formula; case; method; remark; binding energy of occupied level 1 (counted from the highest, with levels of like energy grouped) [eV]; binding energy of occupied level 2 (counted from the highest, with levels of like energy grouped) [eV]; binding energy of occupied level 3 (counted from the highest, with levels of like energy grouped) [eV]; binding energy of occupied level 4 (counted from the highest, with levels of like energy grouped) [eV]; binding energy of occupied level 5 (counted from the highest, with levels of like energy grouped) [eV]; binding energy of occupied level 6 (counted from the highest, with levels of like energy grouped) [eV]
gaseous HfCl2(OiPr); name: dichloro(isopropoxo)hafnium; G0W0@ωB97X-D3(BJ)//ωB97X-D3(BJ); not checked against measurements; 7.3; 11.3; 11.8; 12.0; 12.7; 13.2